| formula | symmetry | method | result |
|---|---|---|---|
| hexagonal Ta2VB6 | P6/mmm | r²SCAN | interband ε2 (0.5 eV) 174; interband ε2 (0.75 eV) 70; interband ε2 (1 eV) 44; interband ε2 (1.25 eV) 31; interband ε2 (1.5 eV) 24; interband ε2 (2 eV) 16 |
| Pd5Cu2Ag5 | C2/m | r²SCAN | interband ε2 (0.5 eV) 22; interband ε2 (0.75 eV) 17; interband ε2 (1 eV) 23; interband ε2 (1.25 eV) 24; interband ε2 (1.5 eV) 20; interband ε2 (2 eV) 15 |
| tetragonal BaCu4SnP2 | P4/mmm | r²SCAN | interband ε2 (0.5 eV) 22; interband ε2 (0.75 eV) 16; interband ε2 (1 eV) 16; interband ε2 (1.25 eV) 18; interband ε2 (1.5 eV) 17; interband ε2 (2 eV) 11 |
| monoclinic Sr2Ir2Si2B | C2/m | r²SCAN | interband ε2 (0.5 eV) 18; interband ε2 (0.75 eV) 17; interband ε2 (1 eV) 15; interband ε2 (1.25 eV) 14; interband ε2 (1.5 eV) 13; interband ε2 (2 eV) 10 |
| cubic BaAu3As3 | Pm-3n | r2SCAN+rVV10 | interband ε2 (3 eV) 9.3; interband ε2 (5 eV) 5.7 |
| Sc3IrIn3Ge2 | P-62m | r²SCAN | interband ε2 (3 eV) 21; interband ε2 (5 eV) 9.4 |
| orthorhombic Mg2Pt3In | Cmmm | r²SCAN | interband ε2 (0.5 eV) 47; interband ε2 (0.75 eV) 28; interband ε2 (1 eV) 21; interband ε2 (1.25 eV) 17; interband ε2 (1.5 eV) 15; interband ε2 (2 eV) 13 |
| orthorhombic Ba3Pt3Ga8 | Immm | r²SCAN | interband ε2 (0.5 eV) 42; interband ε2 (0.75 eV) 29; interband ε2 (1 eV) 26; interband ε2 (1.25 eV) 22; interband ε2 (1.5 eV) 20; interband ε2 (2 eV) 25 |
| monoclinic V2FePt2 | C2/m | r²SCAN | interband ε2 (3 eV) 20; interband ε2 (5 eV) 9.9 |
| Ca3Ir2As4 | C2/m | r²SCAN | interband ε2 (0.5 eV) 36; interband ε2 (0.75 eV) 28; interband ε2 (1 eV) 26; interband ε2 (1.25 eV) 20; interband ε2 (1.5 eV) 16; interband ε2 (2 eV) 12 |
| orthorhombic Mg2Rh3Al | Cmmm | r²SCAN | interband ε2 (0.5 eV) 35; interband ε2 (0.75 eV) 27; interband ε2 (1 eV) 17; interband ε2 (1.25 eV) 12; interband ε2 (1.5 eV) 11; interband ε2 (2 eV) 13 |
| cubic ZrCuZn2 | F-43m | r²SCAN | interband ε2 (0.5 eV) 0.20; interband ε2 (0.75 eV) 2.9; interband ε2 (1 eV) 8.2; interband ε2 (1.25 eV) 14; interband ε2 (1.5 eV) 19; interband ε2 (2 eV) 18 |
| rhombohedral Y2MnIr3 | R-3m | r²SCAN | interband ε2 (0.5 eV) 71; interband ε2 (0.75 eV) 57; interband ε2 (1 eV) 48; interband ε2 (1.25 eV) 35; interband ε2 (1.5 eV) 31; interband ε2 (2 eV) 21 |
| orthorhombic Sr2MgAl2 | Immm | r²SCAN | interband ε2 (3 eV) 6.8; interband ε2 (5 eV) 3.3 |
| orthorhombic LiCa2Si3 | Pnnm | r²SCAN | interband ε2 (3 eV) 13; interband ε2 (5 eV) 8.1 |
| tetragonal Ti2NiIrCu2Ga2 | P-4m2 | r²SCAN | interband ε2 (0.5 eV) 18; interband ε2 (0.75 eV) 19; interband ε2 (1 eV) 30; interband ε2 (1.25 eV) 24; interband ε2 (1.5 eV) 21; interband ε2 (2 eV) 22 |